DFT results

PBEsol ΔSCF on HSE06 geometries gives an O atom (bonded to 2 Si at 1.61 to 1.62 Å with an angle of 120°; 3.3 Å from the defect's centre; 0.5 Å into the amorphous SiO2 from the interface) at a Si dangling bond (backed by three Si, a centre of the Pb family) (charge -1; 1.8 Å into the Si from the interface) in a stack of (110)Si/SiO<sub>2</sub> structure (model no. 2) (remark: atoms' shifts narrowly missed their lab check; one small model of the interface) a core-level O 1s binding-energy shift (relative to the same atom without the defect) of -0.53 eV, an initial-state part of the O 1s shift (relative to the same atom without the defect) of -0.50 eV and a final-state (screening) part of the O 1s shift (relative to the same atom without the defect) of -0.03 eV.
LAK ΔSCF on r2SCAN geometries predicts that an O atom (neighbours Ga at 1.83 Å (which has 4 O), Zn at 1.90 Å (3 O), In at 2.07 Å (6 O); 2.95 Å from the defect) at an O vacancy holding one H (charge -1; as H on metal; the missing O was bonded to 2 Ga and 2 Zn; nearest metals Ga at 1.8 Å, Zn at 2.5 Å, Ga at 2.9 Å, In at 3.3 Å and Zn at 3.5 Å) in a-InGaZnO<sub>4</sub> at a low density of 5.24 g/cm³ (remark: not checked against measurements; a learned potential made the glass; it may ionize in a larger cell; metals trap two of the electrons, and in HSE06 such forms are almost never as stable as charge +1; includes a lasting rearrangement of the glass; without the cell's charged background, about 0.2 eV higher per unit of positive charge) has a core-level O 1s binding-energy shift (relative to its element's mean in the defect-free film) of -0.54 eV.
r2SCAN ΔSCF on HSE06 geometries gives an O atom (bonded to 2 Si at 1.58 to 1.82 Å with an angle of 89°; 2.4 Å from the defect's centre; 2.3 Å into the amorphous SiO2 from the interface) at interstitial O (charge -2; 4.1 Å into the amorphous SiO2 from the interface) in a stack of orthorhombic-phase (100) HfO<sub>2</sub> on top of a-SiO<sub>2</sub> (remark: atoms' shifts narrowly missed their lab check; one small model of the interface; atoms move off their sites; not converged with the cell's size) a core-level O 1s binding-energy shift (relative to the same atom without the defect) of -3.13 eV.
HSE06 ΔSCF predicts that an O atom (bonded to 3 Al at 1.73 to 1.90 Å; 2.2 Å from the defect's centre; 2.0 Å into the amorphous Al2O3 from the interface) at interstitial H (charge -1; 2.0 Å into the amorphous Al2O3 from the interface) in a stack of amorphous ZrO<sub>2</sub> on an amorphous Al<sub>2</sub>O<sub>3</sub> substrate (remark: atoms' shifts narrowly missed their lab check; one small model of the interface; includes a wider rearrangement of the stack) has a core-level O 1s binding-energy shift (relative to the same atom without the defect) of -0.68 eV.